We ran RPBE//rev-vdW-DF2 on Ru(CH3)Cp(CO)2 adsorbed on Ru(0001) precovered with 7.5 CO per nm² (1.59 nm² cell) (remark: the same calculation in rev-vdW-DF2 missed its lab check on clean surfaces) and found that its adsorption energy (negative if bound) is 1.40 eV.